First-principles data

r²SCAN run on intermetallic Ta₆MoFe in I4/mmm finished: mean spins by Hirshfeld partitioning (Fe) = 1.59 μB
r²SCAN run on Ti3MnNi2Al3 in P-62m finished: magnetic Curie temperature = 42 K, T_CW = -54 K
r²SCAN run on Y5IrIn2 in Pnma finished: zz component of the Ir electric-field-gradient tensor in its principal axis system = -17.0 ×10²¹ V/m², (V_xx − V_yy)/V_zz at the Ir site = 0.33, Ir quadrupolar coupling magnitude = 336 MHz, highest NQR transition frequency for Ir = 171 MHz
r²SCAN+rVV10 run on magnesium mercury bromide MgHg₂Br₆ in C2/m finished: zz component of the Hg electric-field-gradient tensor in its principal axis system = -37.7 ×10²¹ V/m², (V_xx − V_yy)/V_zz at the Hg site = 0.21